DLPNO-CCSD(T)/CBS//B3LYP-D4 plus ωB97M-V/SMD solvation run on the aqueous oxidation of the Si-B bond of Si(OH)3-BH3⁻ (a cluster model of boron-doped silicon) by HO2⁻, 3 further explicit waters, etchant at 1 mol/L, one-step oxidation (remark: this method missed its lab check; continuum solvation is poor at so high a charge) finished: Gibbs energy barrier at 25 °C (largest rise from the reactants or any minimum reached first) = 68.8 kJ/mol, log10 of the Eyring rate per bond in s⁻¹ (25 °C, 1 mol/L of etchant) = 0.7